First-principles data

At the r²SCAN level, the cubic UIr3 (111) surface (space group Pm-3m) (11.6 Å thick film) shows a surface energy per unit area of 2.22 J m-2.